[r2SCAN+SOC] monoclinic Bi2CaIn3 in C2/c, monoclinic: density of states within about 0.4 eV of the Fermi level = 0.399 states/eV per atom
[MACE-MPA-0 (machine-learned potential)] monoclinic BaCa4O6Sr in C2/m, monoclinic: shear modulus (Hill average) = 56.85 GPa, Young's modulus (Hill average) = 140.7 GPa, highest zone-centre vibration of the computed cell = 467.1 cm⁻¹, energy of mixing from SrCa2O3 and BaCa2O3 in the P-3m1 structure = 9.155 meV/atom, Poisson's ratio (Hill average) = 0.238, longitudinal speed of sound in a polycrystal = 6.285 km/s
[PBEsol] CoCuNiTi, thin film exposing the (110) face, about 8 Å thick: density of states within about 0.2 eV of the Fermi level = 0.819 states/eV per atom, spin polarisation near the Fermi level = -25.04 %, largest spin moment on one atom = 0.510 μB
[r2SCAN] (110)-oriented tetragonal Mo3NbW surface in I4mm, tetragonal, 6.7 Å film: mean distance to the nearest neighbour = 2.666 Å, distance between the film's outermost nuclei = 4.605 Å, shortest distance between two atoms = 2.629 Å
[r2SCAN+SOC] monoclinic Cu2Ga3Zr2 in P21/m, monoclinic (remark: doubtful: the average over energy may be far from the value at the Fermi level itself, and can even change the other way): density of states within about 0.4 eV of the Fermi level = 0.343 states/eV per atom
[HSE06] eta-carbide-type Cu2OTi4, hafnium dopant on a titanium site (6-fold site), 1 in 16: substitution energy = 0.34 eV
[PBEsol+DMFT] ZrCoSi in Pnma, (001) surface, 14.1 Å film: calculated band gap = 0.00 eV
[MS-PBEl] monoclinic Hf2Se5SnTe in Cm, monoclinic, nanosheet, 1 layer (remark: doubtful): electron affinity = 5.26 eV
[r2SCAN+rVV10] VSnS4 in Pmn21: volume = 20.8 Å³/atom
[HSE06] AgCuAl2Se4 in I-42m, (100) surface, 14.0 Å film: calculated band gap = 1.35 eV
[PBEsol] monoclinic AlBIn2Sb4 in Cm, monoclinic: energy of formation = 0.18 eV/atom
[r2SCAN] (010)-oriented monoclinic AsBaSb surface in P21/m, monoclinic, 8.5 Å film: mean distance to the nearest neighbour = 2.857 Å, distance between the film's outermost nuclei = 6.616 Å, shortest distance between two atoms = 2.402 Å
[HSE06] CdZn4S4Se in I-4m2, (100) surface, 3.9 Å film: surface energy = 0.33 J/m2
[BEEF-vdW] (110)-oriented tetragonal As4PSn5 surface in I4/mmm, tetragonal, 11.3 Å film: density of states within about 0.2 eV of the Fermi level = 0.405 states/eV per atom
[HSE06] orthorhombic FeSn in Cmmm, orthorhombic: density of states within about 0.4 eV of the Fermi level = 0.314 states/eV per atom, spin polarisation near the Fermi level = -6.15 %, largest spin moment on one atom = 2.795 μB; vs lab value: FeSn (P6/mmm): ordered moment 1.55 μB (for Fe, 4.2 K)
[r2SCAN] cubic O7Si2V2 in Fd-3m, cubic, fluorine dopant on an oxygen site (next to 4 V), 1 in 28: net spin moment of the cell = 17 μB, largest spin moment on one atom = 1.829 μB
[r2SCAN] triclinic HfSe2Te4Zr2 in P1, triclinic, arsenic dopant on a tellurium site (site 1 of 4), 1 in 16: density of states within about 0.4 eV of the Fermi level = 0.165 states/eV per atom
[r2SCAN] triclinic AlCl5Y4 in P-1, triclinic: lattice constant a = 3.840 Å, lattice constant b = 8.314 Å, lattice constant c = 9.114 Å
[HSE06] (100)-oriented tetragonal LaOSn surface in P4/nmm, tetragonal, 8.1 Å film: work function = 1.89 eV
[HSE06] AgCd2AlTe4 in I-42m: energy of formation = -0.54 eV/atom
[PET-OMat-S (machine-learned potential)] Sr2MnPt3Si4 in C222, Pd substituting for Pt (4-fold site), 1 in 9: substitution energy = 0.51 eV
[LDA] monoclinic Al3In5N8 in Pm, monoclinic, neutral vacant indium site (site 2 of 4), 32-atom cell: net spin moment of the cell = 3 μB, largest spin moment on one atom = 0.748 μB
[HSE06+D3(BJ)] monoclinic Ca3Cl4S2Sr in Pm, monoclinic: calculated band gap = 4.75 eV
[PET-OMat-S (machine-learned potential)] tetragonal CaGe2Pd4 in P42/mnm, tetragonal: shear modulus (Hill average) = 35.54 GPa, Young's modulus (Hill average) = 96.62 GPa, elastic constant C11 = 142.1 GPa, elastic constant C12 = 91.44 GPa, elastic constant C13 = 103.7 GPa, elastic constant C33 = 152.9 GPa